DFT results

Task: estimate the MACE-MPA-0 (machine-learned potential) result for ScBi2AlO6 [R3].
Answer: elastic stiffness constant C44 40.24 GPa, Voigt-Reuss-Hill Poisson ratio ν_VRH 0.271, polycrystalline longitudinal elastic wave velocity vl 4.629 km/s, speed of sound (shear waves, polycrystal) 2.594 km/s and θD from the mean sound velocity 366.2 K

Task: estimate the DFT-PBEsol result for ordered HfGe0.5Si0.5Te [P-4m2, no. 115].
Answer: a 3.701 Å, density 9.402 g/cm³, average nearest-neighbor distance ⟨dNN⟩ 2.771 Å, smallest first-neighbour distance of silicon 2.617 Å and longest center-to-vertex distance in the Si coordination polyhedron 2.798 Å